DFT results

ZrSi2 (Cmcm, No. 63), Na diffusion via vacancies, replacing Si, paired with a vacancy on the Si sublattice, axis lengths c < a < b by optB86b-vdW on r2SCAN geometries (remark: not checked against measurements; activation energies built on it missed their lab check) → activation energy for migration in the [100] direction 1.04 eV, upper-bound migration barrier for diffusion in the (010) plane 1.05 eV, upper limit on the migration energy for diffusion in all three dimensions 1.98 eV, highest saddle-point energy for solute jumps, relative to the most stable solute–vacancy pair 1.04 eV
reaction MoCp2Cl2* → MoCp2Cl* + Cl* on Mo(110) precovered with 11.4 H per nm², 1.75 nm² of surface per periodic cell by r2SCAN+rVV10//rev-vdW-DF2 (remark: the same calculation in rev-vdW-DF2 missed its lab check on clean surfaces' barriers; any barrier to entering the layer is left out; the top lies below the separated reactants or products) → apparent activation energy relative to the gas-phase reactant -2.61 eV